PBE0-D3(BJ)//ωB97X-D3(BJ) run on the gas-phase dissociative electron attachment e⁻ + IrO2F → IrO2⁻ + F (remark: not checked against measurements) finished: reaction threshold energy from thermochemistry at 0 K = 0.55 eV
r2SCAN-D4//ωB97X-D3(BJ) run on gas-phase ion-pair formation e⁻ + MoO2(Me-amd)2 → MoO2(Me-amd)⁺ + Me-amd⁻ + e⁻, Me-amd: N,N'-dimethylacetamidinato (remark: not checked against measurements) finished: reaction threshold energy from thermochemistry at 0 K = 8.39 eV